DFT results

| Compound | System | Theory | Remark | Free-surface segregation energy from a substitutional site in bulk Cu (negative if bound) (solute left where the cleavage finds it) [eV] |
|---|---|---|---|---|
| Cu(Ru) Σ11 (332)/[11̄0] symmetric tilt grain boundary, fcc Cu host with Ru at the boundary | solute concentration at the boundary of 1 atom/1.20 nm² | r²SCAN | not checked against measurements | 0.38 |